KH3O2 (P2_1/c, No. 14), neutral vacant H site (site 1 of 3), calculated in a cell of 24 atoms by HSE06 -> average outward displacement of the defect's nearest neighbors -0.166 Å, maximum displacement of a host atom from its unrelaxed position 0.337 Å
YNi4Zn8 (C2/m, No. 12) by r2SCAN -> a-axis lattice constant 9.820 Å, lattice constant b 8.463 Å, c lattice constant 4.981 Å
(101)-oriented ZrNb4Mn5 surface (P4/mmm, No. 123), thickness t = 6.0 Å by PBEsol -> density of electronic states g(E) within roughly 0.2 eV on either side of the Fermi level 0.912 states/eV per atom, spin polarization near EF 0.80 %, maximum site-projected spin moment 3.713 μB
NaLiMnBr4 (I-4, No. 82) by HSE06 -> Debye temperature from elastic constants 104.1 K
Co13Ga3 (Amm2, No. 38) by PBEsol -> density of electronic states g(E) within roughly 0.4 eV on either side of the Fermi level 1.170 states/eV per atom, spin polarization near EF -53.91 %, maximum site-projected spin moment 1.686 μB
Nb2Mo2AlC3 (P63/mmc), W substituting for Mo, 6.25% W by r2SCAN -> a-axis lattice constant 3.120 Å, c lattice constant 23.67 Å, mean dopant-site bond length (CN = 3) 2.079 Å, relative change in mean atomic volume -0.009 %
(11-20)-oriented BaMg2Zn2Ge2 surface (R-3m, No. 166), thickness t = 6.7 Å by vdW-DF-cx -> density of electronic states g(E) within roughly 0.2 eV on either side of the Fermi level 0.194 states/eV per atom
(100)-oriented Ga5NPAs3 surface (Imm2, No. 44), thickness t = 7.6 Å by HSE06 -> calculated minimum direct band gap 0.875 eV
Na2TiO3 (C2/c, No. 15) by SevenNet-0+D3(BJ) (machine-learned potential) -> heat of formation -2.54 eV per atom; vs experiment: Na2TiO3 (phase not stated): formation enthalpy = -1551.6 kJ/mol (298.15 K)
(10-10)-oriented Sc3CoIn3Ge2 surface (P-62m, No. 189), thickness t = 6.1 Å by r2SCAN -> density of electronic states g(E) within roughly 0.2 eV on either side of the Fermi level 0.634 states/eV per atom
Ni6In2SnSb (P2, No. 3), Al-on-In substitution (site 2 of 2), 1 out of 6 by rev-vdW-DF2 -> density of electronic states g(E) within roughly 0.4 eV on either side of the Fermi level 0.614 states/eV per atom
ordered Sn0.25Ge0.1875Si0.5625 (Pm, No. 6), In-on-Sn substitution (next to 2 Si and 2 Sn), 1 out of 8 by r2SCAN -> substitutional energy 0.34 eV
Sc3Te4 (C2/m, No. 12) by LDA -> density of electronic states g(E) within roughly 0.2 eV on either side of the Fermi level 0.529 states/eV per atom
PdAgZnIn (F-43m, No. 216) by PBEsol (remark: without LO-TO splitting) -> highest phonon wavenumber at q = 0 (without LO–TO splitting) 160 cm-1
TaV3Te8 (R-3m, No. 166), atomically thin sheet, 1L nanosheet by LDA -> net magnetic moment μ 0.28 μ_B/atom
(100)-oriented SrAg5In surface (I-4m2, No. 119), thickness t = 3.6 Å by r2SCAN+D4 -> surface formation energy 1.01 J m⁻²